[r2SCAN] Ta2Ir2InSb [I-42d]: density ρ = 13.74 g/cm^3, decomposition energy ΔEd (compound minus competing phases) = -44 meV per atom, cohesive energy = 6.41 eV/atom
[r2SCAN] (121)-oriented PtZn₄ surface [#87]: electron work function = 4.67 eV
[Boltzmann equation in PET-MAD, on a structure that the potential relaxed and DFT didn't] BiLa₂NO₃TeTh₂ [#25], temperature: 300: average phonon thermal conductivity at 300 K from Boltzmann transport with an ML potential = 7.15 W/(m K), maximum directional lattice thermal conductivity κ_lat at T = 300 K (BTE with MLIP force constants) = 9.93 W/(m K), min. principal κL (300 K, BTE, MLIP) = 1.59 W/(m K), κL,max/κL,min at 300 K (MLIP, BTE) = 6.24, MLIP-BTE average κ_lat at 300 K with no isotope scattering = 7.22 W/(m K), MLIP-predicted mean relative line width of the phonon modes at 300 K from the Peierls-Boltzmann equation = 1.20 %
[r2SCAN] AlBa₄La₄N₃O₂₁Ti₇ [#1]: theoretical E_gap = 2.00 eV
[r2SCAN] Sr3PbHf4Ge4O20 [C2]: volume per atom = 14.0 Å3/atom
[r2SCAN+rVV10] AgK₄Te₃ [#140]: formation enthalpy = -1.00 eV/atom
[r2SCAN+DMFT at 600 K with no U on the anions, paramagnetic, at long wavelengths] AlCo₂Rh₃S₈ [#212]: zero-frequency electronic refractive index n(0) within DMFT = 3.57
[r2SCAN] Cd₃Cu₉S₁₃Sb₃Sn [#161]: a-axis lattice thermal conductivity at 300 K (r2SCAN, phonon BTE) = 0.72 W/(m K), b-axis κl at T = 300 K obtained by solving the BTE with the r²SCAN functional = 0.72 W/(m K), κL along c at 300 K (r2SCAN-BTE) = 0.84 W/(m K), phonon mean-free-path at a normalised accumulated thermal conductivity of 0.5 at 300 K (Peierls–Boltzmann equation, r²SCAN) = 43.4 nm, direction-averaged phonon thermal conductivity of the isotopically pure crystal at 300 K from the Boltzmann transport equation with r2SCAN = 0.76 W/(m K), four-phonon contribution to the total scattering rate of heat-carrying phonons at 300 K (BTE, r2SCAN) = 14.4 %
[r2SCAN's bands fitted to HSE06's (with spin-orbit coupling)] Ag₂BeSiTe₄ [#82], temperature: 600, bands: hse06, carriers: electrons, doping: 19: HSE06+SOC band gap of the bands used = 1.60 eV
[RPBE] FeK₂O₄ [#62], compare: mixture: GGA-RPBE atomic volume = 19.33 Å3/atom, RPBE formation energy = -1.390 eV/atom, maximum local magnetic moment (RPBE) = 1.19 μ_B; vs observed: formation enthalpy = -1027 kJ/mol, or -1.521 eV/atom
[r2SCAN+rVV10] AsCuKNaS₄ [#82]: theoretical minimum direct band gap = 1.75 eV
[Boltzmann transport with scattering in proportion to the density of states (r2SCAN's bands fitted to HSE06's, without spin-orbit coupling)] K3SbTe3 [P213], temperature: 600, bands: hse06, doping: 21: thermopower at 600 K for electron doping of 10²¹ cm⁻³ in the DOS scattering model = -248 μV/K, thermoelectric power for 10²¹ holes/cm³ at 600 K assuming a relaxation time inversely proportional to the density of states = 182 μV/K